{"compound": "Ta3VC2P2", "space_group": "P-3m1", "method": "HSEsol", "calculated band-gap energy [eV]": 0.00}